DFT results

DFT-r2SCAN predicts that Ba2AgPtO6 in I4/m has an Ag 4d contribution to N(E_F) in states per eV per Ag atom of 0.36, a Ba 5d contribution to N(E_F) in states per eV per Ba atom of 0.10, a Pt 5d contribution to N(E_F) in states per eV per Pt atom of 1.28 and an O 2p contribution to N(E_F) in states per eV per O atom of 0.44.
DFT-r2SCAN predicts that Ni4Au2Si7 in C2/m has a Ni 3d contribution to N(E_F) in states per eV per Ni atom of 0.12, an Au 5d contribution to N(E_F) in states per eV per Au atom of 0.045 and a Si 3p contribution to N(E_F) in states per eV per Si atom of 0.12.
r2SCAN+U gives Tl2FeHfO6 in R3 a Tl 6s contribution to N(E_F) in states per eV per Tl atom of 0.26, a Tl 6p contribution to N(E_F) in states per eV per Tl atom of 0.012, a Fe 3d contribution to N(E_F) in states per eV per Fe atom of 0.16, a Hf 5d contribution to N(E_F) in states per eV per Hf atom of 0.027 and an O 2p contribution to N(E_F) in states per eV per O atom of 0.074.
DFT-r2SCAN gives Sr2Au3GaAl4 in P-4m2 a Sr 4d contribution to N(E_F) in states per eV per Sr atom of 0.54, an Au 5d contribution to N(E_F) in states per eV per Au atom of 0.090, a Ga 4s contribution to N(E_F) in states per eV per Ga atom of 0.062, a Ga 4p contribution to N(E_F) in states per eV per Ga atom of 0.29 and an Al 3p contribution to N(E_F) in states per eV per Al atom of 0.48.
r2SCAN+rVV10 predicts that Rb2Mg3SnAs4 in Cm has a Sn 5s contribution to N(E_F) in states per eV per Sn atom of 0.005, a Sn 5p contribution to N(E_F) in states per eV per Sn atom of 0.003, an As 4s contribution to N(E_F) in states per eV per As atom of 0.001 and an As 4p contribution to N(E_F) in states per eV per As atom of 0.026.
DFT-r2SCAN gives Ti2VFe in P4/mmm a Ti 3d contribution to N(E_F) in states per eV per Ti atom of 0.79, a V 3d contribution to N(E_F) in states per eV per V atom of 0.71 and a Fe 3d contribution to N(E_F) in states per eV per Fe atom of 0.33.
DFT-r2SCAN gives BaAg6Sn4 in P-6m2 a Ba 5d contribution to N(E_F) in states per eV per Ba atom of 0.46, an Ag 4d contribution to N(E_F) in states per eV per Ag atom of 0.080, a Sn 5s contribution to N(E_F) in states per eV per Sn atom of 0.082 and a Sn 5p contribution to N(E_F) in states per eV per Sn atom of 0.68.
DFT-r2SCAN predicts that Ba3Zn4Al2 in C2/m has a Ba 5d contribution to N(E_F) in states per eV per Ba atom of 0.98, a Zn 3d contribution to N(E_F) in states per eV per Zn atom of 0.010 and an Al 3p contribution to N(E_F) in states per eV per Al atom of 0.53.
DFT-r2SCAN predicts that VPd6In in P4/mmm has a V 3d contribution to N(E_F) in states per eV per V atom of 1.22, a Pd 4d contribution to N(E_F) in states per eV per Pd atom of 0.47, an In 5s contribution to N(E_F) in states per eV per In atom of 0.039 and an In 5p contribution to N(E_F) in states per eV per In atom of 0.097.
DFT-r2SCAN gives W3Mo in P4/mmm a W 5d contribution to N(E_F) in states per eV per W atom of 0.37 and a Mo 4d contribution to N(E_F) in states per eV per Mo atom of 0.53.
DFT-r2SCAN predicts that TiAu4Al in C2/m has a Ti 3d contribution to N(E_F) in states per eV per Ti atom of 1.01, an Au 5d contribution to N(E_F) in states per eV per Au atom of 0.046 and an Al 3p contribution to N(E_F) in states per eV per Al atom of 0.10.
DFT-r2SCAN predicts that Ta4VMo5 in P4/mmm has a Ta 5d contribution to N(E_F) in states per eV per Ta atom of 0.37, a V 3d contribution to N(E_F) in states per eV per V atom of 0.75 and a Mo 4d contribution to N(E_F) in states per eV per Mo atom of 0.60.
DFT-r2SCAN gives Y2MnCuC in P4/mmm an Y 4d contribution to N(E_F) in states per eV per Y atom of 0.52, a Mn 3d contribution to N(E_F) in states per eV per Mn atom of 0.23, a Cu 3d contribution to N(E_F) in states per eV per Cu atom of 0.070 and a C 2p contribution to N(E_F) in states per eV per C atom of 0.054.
DFT-r2SCAN predicts that RhPtAl in Pnma has a Rh 4d contribution to N(E_F) in states per eV per Rh atom of 0.95, a Pt 5d contribution to N(E_F) in states per eV per Pt atom of 0.41 and an Al 3p contribution to N(E_F) in states per eV per Al atom of 0.11.
DFT-r2SCAN gives La2PtGa5 in Cmcm a La 5d contribution to N(E_F) in states per eV per La atom of 0.44, a La 4f contribution to N(E_F) in states per eV per La atom of 0.067, a Pt 5d contribution to N(E_F) in states per eV per Pt atom of 0.17, a Ga 4s contribution to N(E_F) in states per eV per Ga atom of 0.019 and a Ga 4p contribution to N(E_F) in states per eV per Ga atom of 0.20.
DFT-r2SCAN gives Sc4IrZn2Ga in R-3m a Sc 3d contribution to N(E_F) in states per eV per Sc atom of 0.70, an Ir 5d contribution to N(E_F) in states per eV per Ir atom of 0.17, a Zn 3d contribution to N(E_F) in states per eV per Zn atom of 0.015, a Ga 4s contribution to N(E_F) in states per eV per Ga atom of 0.011 and a Ga 4p contribution to N(E_F) in states per eV per Ga atom of 0.26.
DFT-r2SCAN predicts that Y6RhIn2 in P-62m has an Y 4d contribution to N(E_F) in states per eV per Y atom of 0.85, a Rh 4d contribution to N(E_F) in states per eV per Rh atom of 0.30, an In 5s contribution to N(E_F) in states per eV per In atom of 0.032 and an In 5p contribution to N(E_F) in states per eV per In atom of 0.55.
DFT-r2SCAN gives FePd14Al in P4/mmm a Fe 3d contribution to N(E_F) in states per eV per Fe atom of 0.64, a Pd 4d contribution to N(E_F) in states per eV per Pd atom of 0.93 and an Al 3p contribution to N(E_F) in states per eV per Al atom of 0.22.
DFT-r2SCAN gives Sc3Zr2Bi3 in P6_3/mcm a Sc 3d contribution to N(E_F) in states per eV per Sc atom of 0.52, a Zr 4d contribution to N(E_F) in states per eV per Zr atom of 0.78, a Bi 6s contribution to N(E_F) in states per eV per Bi atom of 0.007 and a Bi 6p contribution to N(E_F) in states per eV per Bi atom of 0.073.
r2SCAN+rVV10 predicts that Y2InBi in Cmcm has an Y 4d contribution to N(E_F) in states per eV per Y atom of 0.75, an In 5s contribution to N(E_F) in states per eV per In atom of 0.015, an In 5p contribution to N(E_F) in states per eV per In atom of 0.27, a Bi 6s contribution to N(E_F) in states per eV per Bi atom of 0.001 and a Bi 6p contribution to N(E_F) in states per eV per Bi atom of 0.063.
DFT-r2SCAN gives Ca2Ir5InB2 in P4/mbm a Ca 3d contribution to N(E_F) in states per eV per Ca atom of 0.12, an Ir 5d contribution to N(E_F) in states per eV per Ir atom of 0.29, an In 5s contribution to N(E_F) in states per eV per In atom of 0.010, an In 5p contribution to N(E_F) in states per eV per In atom of 0.17 and a B 2p contribution to N(E_F) in states per eV per B atom of 0.10.
DFT-r2SCAN predicts that Zr3Fe8Sn in R3m has a Zr 4d contribution to N(E_F) in states per eV per Zr atom of 0.29, a Fe 3d contribution to N(E_F) in states per eV per Fe atom of 0.31, a Sn 5s contribution to N(E_F) in states per eV per Sn atom of 0.017 and a Sn 5p contribution to N(E_F) in states per eV per Sn atom of 0.23.
DFT-r2SCAN predicts that TiCoPt2 in I4/mmm has a Ti 3d contribution to N(E_F) in states per eV per Ti atom of 0.66, a Co 3d contribution to N(E_F) in states per eV per Co atom of 0.47 and a Pt 5d contribution to N(E_F) in states per eV per Pt atom of 0.15.
r2SCAN+rVV10 gives HoZrSb in I4/mmm a Ho 5d contribution to N(E_F) in states per eV per Ho atom of 1.14, a Zr 4d contribution to N(E_F) in states per eV per Zr atom of 1.13, a Sb 5s contribution to N(E_F) in states per eV per Sb atom of 0.012 and a Sb 5p contribution to N(E_F) in states per eV per Sb atom of 0.10.